formula  case  theory  result
intermediate of the Sc(OH)F(H2O)-OSc(OH)2(H2O) + HF reaction (Sc2O3 cluster model, Sc–O cleavage, in water)  3 further explicit waters, etchant at 1 mol/L, a path on which the metal first binds the new group; at this point: with the bond whole and a new group other than water on the metal  ωB97M-V/SMD//B3LYP-D4  Sc-O WBO (bond to leaving group) 0.39; q_IAO(central Sc) 1.44 e; IAO-derived partial atomic charge on the O being displaced -0.85 e
the transition state in the aqueous cleavage of the Sc-O bond of Sc(OH)2(H2O)-OSc(OH)2(H2O) (a cluster model of Sc2O3) by OH⁻  3 further explicit waters, etchant at 1 mol/L, hydrolysis; at this point: Sc-O breaks  ωB97M-V/SMD//B3LYP-D4  Sc-O WBO (bond to leaving group) 0.07; q_IAO(central Sc) 1.36 e; IAO-derived partial atomic charge on the O being displaced -0.90 e
the intermediate in the aqueous cleavage of the Sc-O bond of ScF2(H2O)-OSc(OH)2(H2O) (a cluster model of Sc2O3) by F⁻  3 further explicit waters, etchant at 1 mol/L, a path on which the metal first binds the new group; at this point: with the bond whole and a new group other than water on the metal  ωB97M-V/SMD//B3LYP-D4  Sc-O WBO (bond to leaving group) 0.39; q_IAO(central Sc) 1.41 e; IAO-derived partial atomic charge on the O being displaced -0.87 e
first transition state (TS1) along the pathway by which H3PO4 breaks the Sc–O bond of Sc(OH)F(H2O)-OSc(OH)2(H2O) (a cluster representing Sc2O3) in water  3 further explicit waters, etchant at 1 mol/L, a path on which the metal first binds the new group; at this point: Sc-O forms  ωB97M-V/SMD//B3LYP-D4  Sc-O WBO (bond to leaving group) 0.52; q_IAO(central Sc) 1.51 e; IAO-derived partial atomic charge on the O being displaced -0.83 e; Sc-O WBO (bond being formed) 0.07